Calculated properties

Crystal  Symmetry  Theory  Remark  Result
LaNi2Ga  P63/mmc  GGA-PBEsol  -  wavenumber of the lowest-lying optical phonon at the Brillouin zone centre (negative if imaginary) 49.10 cm^-1; phonon resistivity ρph perpendicular to c at T = 300 K 23.37 micro-ohm cm; ρph(300 K) along c 51.72 micro-ohm cm; electron-phonon interaction constant lambda 0.519; 300 K electron mean free path 4.223 nm
CuAl4InO8  R3m  SevenNet-0 (machine-learned potential)  without LO-TO splitting  highest Γ-point phonon frequency 695 cm^-1